Computed values

Within r²SCAN, Ag$_{4}$CoO$_{4}$Sc in P2/m, monoclinic is found to have a width of the spectral range with hyperbolic behavior of 0.58 eV, a C* value in CIELAB colour space of 2, a L* value of 57, an a* of 1, a b* (yellowness/blueness) of -2 and a minimum principal-axis plasma energy ħω_p,min of 0.75 eV.